Calculations on a free-standing (101) slab of polar orthorhombic (Pca21) ZrO2 with 12 cation layers (polar c axis, F⁻ adsorption on the positive face and F-for-O substitution on the negative face, 1 of each per 37 Å² surface cell) with one-shot HSE06 on r²SCAN+rVV10 orbitals and geometries (remark: not checked against measurements; the k-mesh can miss a band edge) yield an IP of the P+ surface of 7.57 eV, an ionization potential (IP) of the negative polar face of 8.11 eV, an electron affinity (EA) on the face with positive polarisation charge of 2.28 eV, an EA (negative polar face) of 2.81 eV and a calculated energy band gap (counting any surface states) of 5.29 eV.

Calculations on the gas-phase ligand exchange RhF6 + AlH3 → RhHF5 + AlH2F with PW6B95-D3(BJ)//ωB97X-D3(BJ) (remark: not checked against measurements; a species has a lower, rearranged form) yield an enthalpy change from reactants to products at 298 K of -248.0 kJ mol⁻¹.

With HSE06 hybrid DFT, we obtain for As on Si's site next to Mg on Si's site in alpha-quartz SiO2 (space group P3221) (charge 0, spin 1/2, about C1 symmetry, nucleus: O with 2 Si at 1.61 to 1.63 Å, 5.03 Å from the atom with the most spin) (remark: HSE06, which gave the structure, may spread the hole too far) a smallest-magnitude principal value of the ¹⁷O hyperfine tensor of 0.28 MHz, an intermediate-magnitude principal value of the ¹⁷O hyperfine tensor of 0.37 MHz, a largest-magnitude principal value of the ¹⁷O hyperfine tensor of -12.7 MHz and an A_iso^core(¹⁷O) of 3.47 MHz.

With PBEsol on r²SCAN+rVV10 geometries, we obtain for an m-HfO2 (001) slab in vacuum (P21/c, 6 cation layers) (2×1 cell, bare, doped with 2 Y for Hf and 1 O vacancy per 53 Å² cell, dopants in the second cation layer) (remark: not checked against measurements; includes a move of the O vacancy to the surface) an E_sol (from bixbyite Y2O3, releasing m-HfO2) of 0.320 eV per Y and a change in vacuum-level offset upon doping (face nearer the dopants minus far face) of -1.05 eV.

Calculations on a hydroxyl's H at interstitial H (charge +1) in InGaZnO4 with an amorphous structure with r2SCAN meta-GGA (remark: such values missed their lab check, which had only other elements; a learned potential made the glass; some sites aren't minima in HSE06; some sites include a lasting rearrangement of the glass) yield an arithmetic mean of the ²H C_Q magnitudes at the 6 sites where the O carrying the H is bound to 2 In and 1 Ga of 0.253 MHz, an arithmetic mean of the ²H C_Q magnitudes at the 4 sites where the O carrying the H is bound to 2 In and 1 Zn of 0.212 MHz, a size of the quadrupole coupling C_Q of ²H (mean over the 3 sites where its O is bonded to 3 In) of 0.263 MHz, an arithmetic mean of the ²H C_Q magnitudes at the 8 sites where the O carrying the H is bound to 1 In and 1 Ga of 0.192 MHz, a size of the quadrupole coupling C_Q of ²H (mean over the 8 sites where its O is bonded to 1 In, 1 Ga and 1 Zn) of 0.249 MHz and an arithmetic mean of the ²H C_Q magnitudes at the 4 sites where the O carrying the H is bound to 1 In and 1 Zn of 0.258 MHz.

Calculations on B segregated to the coincidence interface between Ru(0001) and Ta-terminated TaN(0001) in the WC structure (one solute per 1.01 nm² of interface, lattice-matched at 16:13 surface cells with a 13.9° twist, mismatch strain of 2.2% and 2.2% taken up by TaN) with DFT (PBEsol) (remark: not checked against measurements; an idealized interface, with no sites tried inside the TaN) yield a minimum segregation energy over all sites, relative to an interstitial site in bulk Ru (negative if bound) of -1.73 eV.

With HSE06 hybrid DFT, we obtain for an Er_Al center in corundum (Al2O3) (μ_i = μ_i(pure element) for every species) (remark: the guest's 4f shell is frozen; not checked against measurements) a defect formation enthalpy with the Fermi energy at midgap of 1.15 eV, an equilibrium charge state for a mid-gap Fermi level of 0.00 e, a formation energy in the +1 charge state with the Fermi level at the valence band maximum of 0.77 eV and a formation energy in the 0 charge state with the Fermi level at the valence band maximum of 1.15 eV.

Calculations on the aqueous-phase conversion of [La(H2O)9]³⁺ to [La(H3SiO4)(H2O)7]²⁺ by uptake of H3SiO4⁻ and loss of 2 H2O (ligand, in any protonation state: silicate) with r²SCAN-D4/SMD//B3LYP-D4 with 12 explicit outer waters (remark: the same calculation in ωB97M-V/SMD missed its lab check; the method's mean absolute error on like measurements is 1.9 log units) yield a log₁₀ K_bind (25 °C) of 1.5.

Calculations on the gas-phase dissociative ionization e⁻ + VO(OH) → VO⁺ + OH + 2 e⁻ with r²SCAN-D4//ωB97X-D3(BJ) (remark: not checked against measurements) yield an E_th (thermochemical, 0 K) of 11.85 eV.

With detailed balance with unit sticking on optB88-vdW//rev-vdW-DF2, we obtain for cyclo[C(CH2CH3)(SiH3)CHCHCHCH] adsorbed on Ni/Si-terminated NiSi(010) (axes b < a < c) (remark: the same calculation in rev-vdW-DF2 missed its lab check on binding energies) a log10 of the desorption rate constant in s⁻¹ at 200 °C of -6.1, a log10 of the desorption rate constant in s⁻¹ at 300 °C of -1.5 and a log10 of the desorption rate constant in s⁻¹ at 400 °C of 1.7.

Calculations on the bcc Mo(110)/Si (7.1 atoms/nm²)/bcc Mo(110) interface (listed in order from bottom to top, close-packed rows aligned in plane) with r2SCAN meta-GGA (remark: an idealized interface; a lower structure may exist) yield a Bader net charge per nm² of interface, Si of -3.8 e/nm².

With r²SCAN ΔSCF, we obtain for a Zn atom (neighbours O at 1.95, 2.03, 2.03 and 2.06 Å; nearest metal In at 2.97 Å; 3.75 Å from the defect) at an O vacancy (charge +2; the missing O was bonded to 4 In; nearest metals In at 1.8 Å, In at 2.2 Å, In at 2.2 Å, In at 2.8 Å and In at 3.6 Å) in amorphous indium gallium zinc oxide with an atomic ratio of In:Ga:Zn = 5:1:6 (remark: not checked against measurements; a learned potential made the glass; includes a lasting rearrangement of the glass; without the cell's charged background, about 0.2 eV higher per unit of positive charge) a core-electron binding energy shift ΔCEBE of Zn 2p from the Zn mean in the defect-free film of 0.57 eV.

Calculations on the aqueous cleavage of the Si-O bond of Si(OH)-O at a bridgehead of the cage Si(OSiH2O)3SiH (a cluster model of SiO2) by HF (3 extra explicit H2O, [etchant] = 1 M, associative pathway) with ωB97M-V/C-PCM//B3LYP-D4 (remark: this method missed its lab check) yield a largest free energy barrier at 25 °C measured from the reactants or any preceding minimum of 67.0 kJ mol⁻¹ and a per-bond log10 TST rate (rate in s⁻¹) for 1 M etchant at T = 25 °C of 1.1.

Calculations on antimony-doped HfO2 in the polar Pca2_1 phase, Sb on 18.8% of cation sites with compensating V_O on 4.69% of O sites (all stresses relaxed to zero, one SQS model Hf26Sb6O61, homogeneous (not domain-wall) switching with polar and spacer layers swapped) with r²SCAN+rVV10 (remark: not checked against measurements; another path to the same state is lower) yield an activation barrier for ferroelectric switching of 60.6 meV per formula unit.

Calculations on the reaction In(HCOO)2* + F* → In vacancy + InF(HCOO)2(g) at a top In atom (originally bonded to 3 O and 3 F) on fluorine-terminated bixbyite-type In2O3(111) with a F surface density of 3.4 nm⁻² (lateral cell area of 1.78 nm²) with HSE06-D3(BJ)//r²SCAN+rVV10 (remark: not checked against measurements; a state may be metastable) yield a desorption energy of the volatile etch product of 5.29 eV.

Calculations on Hf in place of one Ir atom 2.3 Å below the Al/Ir-terminated IrAl(110) surface with BEEF-vdW on rescaled rev-vdW-DF2 geometries (remark: the same calculation in rev-vdW-DF2 missed its lab check on pure metals) yield a substitution energy of Hf for Ir relative to bulk Hf and bulk Ir of 0.73 eV and an E_seg (vs. equivalent site 4.4 Å deep, negative when this site is preferred) of -1.31 eV.

Calculations on the etch reaction InF3(s) + 2 H(Me2amd)(g) → InF(Me2amd)2(g) + 2 HF(g) (Me2amd = N,N'-dimethylacetamidinate) of bulk InF3 crystal (space group R-3c) with ωB97M-V//r²SCAN+rVV10 (remark: only r2SCAN+rVV10 has a lab check's verdict) yield a ΔE_overall per atom removed of 2.68 eV.

With r²SCAN+rVV10, we obtain for TaF5 on an otherwise clean W(110) surface (molecular adsorption, coverage 0.88 nm⁻²) (remark: at best metastable, as a reacted form is lower in r2SCAN+rVV10) a shortest Ta(adsorbate)-W(surface) bond length of 2.78 Å, a shortest F(adsorbate)-W(surface) bond length of 2.19 Å and a largest change in Ta-F bond length on adsorption of 0.133 Å.

Calculations on a Ti_i center in β-Si3N4 (charge +1, spin 3/2, about S6 symmetry, nucleus: Si with 4 N at 1.72 to 1.76 Å, 3.47 Å from the atom with the most spin, mean of 6 alike) with r²SCAN on HSE06 geometries (remark: the isotropic part lacks core polarization) yield an isotropic hyperfine interaction with the ²⁹Si nucleus of -7.03 MHz and an axial component b of the ²⁹Si hyperfine tensor (A∥ = a + 2b) of -0.34 MHz.

Calculations on gaseous RuF3(OH) (name: trifluoro(hydroxo)ruthenium) with ωB97M-V//ωB97X-D3(BJ) (remark: a ground state's spin is unsure) yield an E(anion//anion) − E(anion//neutral) of -0.32 eV.

Calculations on O interstitial near the amorphous HfO2/amorphous InGaZn4O7 interface (in amorphous HfO2, 4.3 Å away from interface 1, relaxed coordination 2 × Hf + 1 × O in charge state +2 and 3 × Hf in charge state -2) with r2SCAN meta-GGA (remark: one site in one model; a metastable level in HSE06; the glass itself may hold the carrier; not converged with the cell's size; the same calculation in HSE06 missed its lab check) yield a -1/-2 CTL referenced to the VBM of amorphous InGaZn4O7 of 0.69 eV.

With PBE0-D3(BJ)/SMD//B3LYP-D4 with no outer waters, we obtain for [Fe(H2O)6]³⁺ + CHO2⁻ ⇌ [Fe(CH2O2)(OH)(H2O)4]²⁺ + H2O in water (ligand, in any protonation state: formate) (remark: the same calculation in ωB97M-V/SMD missed its lab check; the method's mean absolute error on like measurements is 8.8 log units) a log₁₀ K_bind (25 °C) of 12.8.

With RPBE//rev-vdW-DF2, we obtain for the fragmentation of cyclo[C(CH2CH3)(SiH)CHCHCHCH] into ethylcyclopentadienyl and SiH (all species adsorbed) on the (011) plane of IrSi (Si termination, axes ordered b < a < c) (remark: no saddle, as the path falls straight to the products) a maximum energy along the proposed reaction path, relative to the adsorbed reactant of 0.38 eV.

Calculations on substitutional F on the O site in amorphous In-Zn-O (In:Zn = 1:2) with r2SCAN meta-GGA (remark: a learned potential made the glass; not checked against measurements; some sites trap no further electrons; some of its traps are shallow in r2SCAN, and may ionise in a larger cell) yield a standard deviation of the (+1/-1) charge transition level over sites of 0.38 eV.